Calculated properties

Ti5Si3 [P63/mcm], iron on the titanium site, lowest-energy inequivalent site by optB86b-vdW on r2SCAN geometries (remark: not checked against measurements) → solution energy of Fe relative to bulk Fe and bulk Ti 0.69 eV